## Fe5Co6Al [Immm], (123)-oriented surface
r2SCAN results
surface energy: 2.66 J/m2

## YbSn3 [Pm-3m]
r2SCAN results
net moment: 0.00 μB/atom

## Ag2ZnSiTe4 [I-42m]
r2SCAN+rVV10 results
calculated band gap: 0.49 eV

## rock-salt SnSb [Fm-3m]
Eliashberg theory (on r2SCAN's linear response, with PBEsol's spin-orbit correction) results
coherence length without defects in r2SCAN, with any correction for spin-orbit coupling: 441 nm
product of λ and the phonons' mean square energy in r2SCAN, with any correction for spin-orbit coupling: 82 meV²
logarithmic mean energy of the phonons that couple in r2SCAN, with any correction for spin-orbit coupling: 10.2 meV

## Li2Ag5Cd5 [C2/m]
phonons alone in r2SCAN, at 300 K results
mean free path of electrons at 300 K in r2SCAN: 17.7 nm

## ordered Ba0.5Sr0.5Ga2 [P6/mmm]
r2SCAN results
root-mean-square Fermi velocity: 4.76 10⁵ m/s
plasma frequency along a: 3.85 eV
plasma frequency along b: 3.85 eV
plasma frequency along c: 1.79 eV

## Tb2MgNi2 [P4/mbm], (211)-oriented surface, no spin
r2SCAN+rVV10 results
work function: 3.37 eV

## CsSbSe2 [P21/c]
a photodiode's simulation (drift-diffusion, with HSE06's gap and AMSET on r2SCAN's bands) results
bandwidth-efficiency product: 0.00 GHz
quantum efficiency at 780 nm: 0.00 %

## Sc2O2S [P63/mmc]
r2SCAN results
electronic permittivity by r2SCAN: 5.81

## betaII-Li2FeSiO4
r2SCANh results
energy of formation: -2.46 eV/atom

## CuBe2GaS4 [I-42m]
Boltzmann equation in r2SCAN results
share of the lattice thermal conductivity that is tunnelling between modes at 300 K by the Boltzmann equation in r2SCAN: 0.74 %
ratio of the best direction's lattice thermal conductivity to the worst's at 300 K by the Boltzmann equation in r2SCAN: 1.21
lattice thermal conductivity in its worst direction at 300 K by the Boltzmann equation in r2SCAN: 17.55 W/(m K)
mean width of the phonons, as a share of their frequency, in r2SCAN at 300 K: 0.8 %
mean lattice thermal conductivity at 300 K by the Boltzmann equation in r2SCAN: 20.05 W/(m K)

## Li2SiS3 [Cmc21], (100)-oriented surface
r2SCAN+rVV10 results
ionization energy: 6.08 eV

## La3Au3Bi4 [I-43d]
HSE06 results
calculated least direct gap: 0.79 eV
density: 11.02 g/cm³
energy above competing phases: -74 meV/atom

## ZrNF [P21/c]
DD-r2SCANH with spin-orbit coupling results
calculated band gap: 3.82 eV

## double perovskite Sr2LuBiO6
r2SCAN results
density: 7.50 g/cm³
energy above competing phases: -55 meV/atom
cohesive energy: 5.40 eV/atom

## Sr5Sb2O2 [Ima2]
HSE06 with independent particles, at long wavelengths results
long-wave birefringence by independent particles on HSE06's bands: 0.041
long-wave refractive index by independent particles on HSE06's bands: 2.46

## CaSb3O6 [R-3]
r2SCAN results
remark: only rough, in a semimetal
ratio of the second-greatest to the greatest of the three principal plasma energies: 0.98

## Sr2CdAs2 [Cmc21]
ensemble Monte Carlo (on r2SCAN's valleys corrected by HSE06) results
mean velocity of electrons over their first 50 nm at 100 kV/cm: 3.20 10⁷ cm/s
drift velocity of electrons at 100 kV/cm: 0.55 10⁷ cm/s

## SO2 [Aea2]
r2SCAN+rVV10 results
energy of formation: -1.07 eV/atom

## NdBr2Cl [Pm]
HSE06 results
remark: 4f levels left out
calculated least direct gap: 4.66 eV

## ScPdCu4 [F-43m]
r2SCAN results
net moment: 0.00 μB/atom

## Ba3MgSi8 [R32], (10-10)-oriented surface
r2SCAN results
surface energy: 0.60 J/m2

## Mn2Al [I4/mmm]
r2SCAN+rVV10 results
largest atomic moment: 3.07 μB
magnetisation: 0.00 T
size of the spin polarisation at Fermi level: 0.00 %
lead of parallel spins over the best other order: -50 meV per magnetic atom

## ordered Mg0.75Zn0.25O [I4/mmm]
r2SCAN results
static permittivity: 12.1